DFT results

| Compound | Symmetry | Case | Method | Result | experiment |
|---|---|---|---|---|---|
| SrIr2SnAs | P4/nmm | - | r²SCAN | ρ 11.02 g/cc; energy relative to competing phases 58 meV per atom; E_coh 5.02 eV atom⁻¹; total DOS at the Fermi energy 0.58 per eV per atom | - |
| Na3AlP2 | Ibam | - | LAK | ρ 1.98 g/cc; energy relative to competing phases -69 meV per atom | density 1.94 g/cm³ (orthorhombic, X-ray density) |
| Cu2Pt3S4 | P21/c | - | r2SCAN+rVV10 | ρ 9.26 g/cc; energy relative to competing phases 8 meV per atom; E_coh 4.74 eV atom⁻¹ | - |
| LuWN3 | Pmn21 | spin-paired calculation | r2SCAN+rVV10 | ρ 11.48 g/cc; E_coh 6.71 eV atom⁻¹ | - |